At the DFT (r2SCAN) level, the ScTi2Ru3(10-13) surface (P-3m1) shows a work function Φ of 3.5 eV.

At the DFT (r2SCAN) level, Be2Si5N8 (Pmn21) (temperature: 300) shows a lattice thermal conductivity along the most conductive direction at 300 K (BTE, r2SCAN) of 154.00 W m⁻¹ K⁻¹, an isotope-pure κph at T = 300 K, averaged over directions (BTE, r2SCAN) of 129.41 W m⁻¹ K⁻¹, a four-phonon contribution to the total scattering rate of heat-carrying phonons at 300 K (BTE, r2SCAN) of 1.3 %, a Λ50 at 300 K (phonon BTE, r2SCAN) of 255.4 nm, a lattice contribution to the thermal conductivity along a at 300 K (Boltzmann transport, r2SCAN functional) of 131.48 W m⁻¹ K⁻¹ and a phonon thermal conductivity along b at 300 K from r²SCAN Boltzmann transport calculations of 88.83 W m⁻¹ K⁻¹.